r²SCAN+rVV10 run on clean Si(001)-2x1 with its in-plane lattice constant changed by +3.0%, reaction Ga (adatom) + Si (top layer) → Ga (top layer) + Si (adatom) (incorporation of an adatom), 2.51 nm² surface cell (remark: not checked against measurements; a bare dimer is flat rather than buckled in some state; includes a rearrangement of the surface; on this stretched face a flat dimer may be lower) finished: incorporation energy ΔE (exothermic negative) = -0.08 eV
rev-vdW-DF2//r²SCAN+rVV10 run on clean Si(001)-2×1, strained by +1.5% in its plane, reaction N (adatom) + Si (top layer) → N (top layer) + Si (adatom) (incorporation of an adatom), 2.44 nm² cell (remark: not checked against measurements; a bare dimer is flat rather than buckled in some state; on this stretched face a flat dimer may be lower) finished: incorporation energy ΔE (exothermic negative) = 0.12 eV